DFT results

crystal	case	functional	remark	result
GaP on Si(001) with N incorporated on Si sites at the interface	1.69×10¹⁴ per cm²	DFT (r2SCAN)	another sort of site lies lower	solute segregation energy ΔE_seg referenced to a bulk-like site in Si -0.52 eV; change in the band offsets of GaP relative to Si -0.03 eV
TiC (100) on Lu₂Ti₂O₇ (100)	-	r2SCAN+rVV10	-	shortest nearest-neighbour distance across the interface 1.36 Å; interfacial dipole shift 1.17 eV